{"formula": "hexagonal silicon carbide (SiC)", "sg": "P6₃/mmc", "xc": "DFT-PBEsol", "calculated E_gap [eV]": 0.96, "measured": "SiC (6H): band gap = 3.02 eV (below 5 K)"}